formula & case & method & remark & result \\
\hline
reaction Mo((CH3)3CN)2(N(CH3)2)2* → Mo(CH3C(CH2)(CH3)N)((CH3)3CN)(N(CH3)2)2* + H* on Mo(110) precovered with 11.4 Si per nm² & supercell area of 1.75 nm² & optB88-vdW//rev-vdW-DF2 & the same calculation in rev-vdW-DF2 missed its lab check on clean surfaces' barriers & energy of the transition state relative to the gas-phase reactant -1.06 eV; energy of the transition state less that on the clean surface, both relative to the gas 2.76 eV \\
clean silicon (001) surface with a 2×1 reconstruction & reaction SiHCl3(g) → SiCl3* + H* (dissociative adsorption; SiCl3 goes to the Ge atom and H to the Si atom) at neighbouring atoms of two dimers in one row (bare Si and bare Ge), 2.36 nm² supercell & r²SCAN+rVV10 & this method missed its lab check on barriers; the path was followed in a higher electronic state & activation barrier (from the adsorbed state) 0.38 eV; transition-state energy (relative to the separated reactants) -0.02 eV; reverse barrier 2.03 eV; overall barrier (largest rise from any state to a later one) 0.38 eV \\